DFT results

Pt1 Se2, ultrathin sheet, biaxially strained in plane by -1% by DFT-PBE → energy relative to the unstrained structure 2.407 meV/atom, average in-plane stress σ$_{2D}$ (+ tensile, − compressive) -0.941 N/m
InGaAl2N4 in P-6m2, at 4 GPa by DFT-PBEsol → hole effective mass (harmonic mean over directions) 0.589 m_0
Si1 Sn1 in Fm$\bar{3}$m, No. 225, +0.75% isotropic strain within the (001) plane by GFN1-xTB (tight binding) → lowest optical phonon frequency at Γ (imaginary shown as negative) 295.6 cm^-1
O6 Sn2 Ti1 Zr1 in Pmm2, No. 25 by DFT-PBE (remark: doubtful) → hole effective mass (harmonic mean over directions) 0.550 m_0
Nb2 Ru9 Ta1 in P4/mmm, No. 123 by optB88-vdW → DOS within ~0.4 eV of E$_{F}$ 1.109 states/eV per atom
Bi3 Co2 O7 in Cmc2$_{1}$, No. 36 by PBE+U → net magnetization 0.42 Bohr magnetons per atom
In2B2N3P in P3m1 by r2SCAN+D3(BJ) → cell volume per atom 13.2 Å^3/atom
Bi2 Ca1 Mg2 in P$\bar{3}$m1, No. 164, uniaxially strained by -1.5% along [0001] by PET-MAD-S 1.6 (machine-learned potential) (remark: without LO-TO splitting) → maximum zone-center phonon frequency (no LO-TO splitting) 233 cm^-1